Simulation summary

compound & space group & case & method & result & experiment \\
\hline
Co3NiSi4 & R3 & at 6 GPa & GGA-PBEsol & lattice constant a 6.165 Å; lattice parameter c 7.587 Å; calculated density 6.938 g/cm3; average distance from each atom to its closest neighbor 2.290 Å; smallest first-neighbour distance of nickel 2.313 Å; longest center-to-vertex distance in the Ni coordination polyhedron 2.688 Å & - \\
PbSi$_4$C$_3$Ge$_2$ & R3m & at 6 GPa & r²SCAN+rVV10 & lattice constant a 3.111 Å; lattice parameter c 51.29 Å; calculated density 5.803 g/cm3; average distance from each atom to its closest neighbor 2.067 Å; smallest first-neighbour distance of lead 2.364 Å; longest center-to-vertex distance in the Pb coordination polyhedron 2.364 Å & - \\
ordered Ge$_{0.5}$Si$_{0.5}$O$_2$ & Cmmm & - & r²SCAN & lattice constant a 6.047 Å; lattice parameter b 6.112 Å; lattice parameter c 2.776 Å; calculated density 5.332 g/cm3; average distance from each atom to its closest neighbor 1.804 Å; smallest first-neighbour distance of silicon 1.794 Å & - \\
ordered Hf$_{0.6}$Zr$_{0.4}$N & R$\bar{3}$m & - & r²SCAN & lattice constant a 3.208 Å; lattice parameter c 39.49 Å; calculated density 11.15 g/cm3; average distance from each atom to its closest neighbor 2.247 Å; smallest first-neighbour distance of nitrogen 2.217 Å; longest center-to-vertex distance in the N coordination polyhedron 2.323 Å & - \\
hexagonal Rb$_3$Sb & P6$_3$/mmc & -1.5% uniaxial strain along [1-100] & GGA-PBEsol & lattice constant a 6.229 Å; lattice parameter c 11.15 Å; calculated density 3.316 g/cm3; average distance from each atom to its closest neighbor 3.649 Å; smallest first-neighbour distance of rubidium 3.597 Å; longest center-to-vertex distance in the Rb coordination polyhedron 4.106 Å & unstrained Rb3Sb (Na3As type, P63/mmc): a = 6.28 Å; unstrained Rb3Sb (cubic): density = 3.64 g/cm³ (X-ray density) \\
AgIn intermetallic & P$\bar{6}$m2 & - & GGA-PBEsol & lattice constant a 3.190 Å; lattice parameter c 4.521 Å; calculated density 9.278 g/cm3; average distance from each atom to its closest neighbor 2.916 Å; smallest first-neighbour distance of indium 2.916 Å; longest center-to-vertex distance in the In coordination polyhedron 3.190 Å & - \\
MgAl$_2$O$_4$ (magnesium aluminum oxide) & Imma & +2.4% biaxial strain in the (010) plane & GGA-PBE & lattice constant a 5.846 Å; lattice parameter b 5.710 Å; lattice parameter c 8.316 Å; calculated density 3.404 g/cm3; average distance from each atom to its closest neighbor 1.882 Å; smallest first-neighbour distance of oxygen 1.804 Å & unstrained MgAl2O4 (Fd-3m): density = 3.57 g/cm³ \\
Pb2HfTiO6 & Pmm2 & - & GGA-PBE & lattice constant a 4.047 Å; lattice parameter b 7.999 Å; lattice parameter c 4.307 Å; calculated density 8.775 g/cm3; average distance from each atom to its closest neighbor 2.050 Å & - \\